Calculated properties

The (10-1) face of Cu16Hg8AuSi7Te24S8 (space group No. 1) was studied in r2SCAN+rVV10, where its surface energy equals 0.49 J/m2.
The (110) surface of ScIr2In (space group P4/mmm) was studied in DFT (r2SCAN), where its surface energy equals 2.08 J/m2.
The (001) face of LaGd7Ga8O24 (space group No. 8) was studied in DFT (r2SCAN), where its surface energy equals 1.38 J/m2.
Within DFT (r2SCAN), the (102) face of CuZn2AlS4 (space group No. 121) is found to have a surface energy of 0.64 J/m2.
The (213) face of CdSnBi2 (space group No. 122) was studied in DFT (r2SCAN), where its surface energy equals 0.37 J/m2.
Within DFT (r2SCAN), the (021) surface of Ni5IrGa2 (space group Pbam) is found to have a surface energy of 2.04 J/m2.
Within DFT (r2SCAN), the (110) face of Gd3InSi (space group No. 65) is found to have a surface energy of 1.10 J/m2.
The (150) face of CaAu (space group No. 63) was studied in DFT (r2SCAN), where its surface energy equals 0.75 J/m2.
The (210) face of MgCu4In (space group No. 216) was studied in DFT-PBEsol, where its surface energy equals 1.51 J/m2.
Within DFT (r2SCAN), the (010) face of Mn3CoRu9 (space group No. 1) is found to have a surface energy of 2.40 J/m2.
Within DFT (r2SCAN), the (100) surface of Ba4B11O20F (space group Cmc21) is found to have a surface energy of 0.58 J/m2.
Within DFT (r2SCAN), the (021) surface of Rh16Pt7Ge (space group Cm) is found to have a surface energy of 2.32 J/m2.